The recoil ejection of HfF3 from the surface of fluorinated monoclinic HfO2(001) (7.6 bridging F per nm²) after a further 0.9 replacements per nm² of O by 2 F (E_kick = 23.94 eV away from the surface along its normal, on HfF3 as a whole incl. bridging ligands, single run, 4 Hf-O and 3 F-Hf anchoring bonds, Hf 2.30 Å below the topmost atom, 1.06 nm² cell, 0 K, fragment tracked as kicked atoms with attached ligands, dissociated ones removed) was studied in r2SCAN molecular dynamics (remark: may be off, as the trajectory didn't conserve energy well), where its upward displacement of the departing fragment at t = 276.93 fs equals 6.50 Å.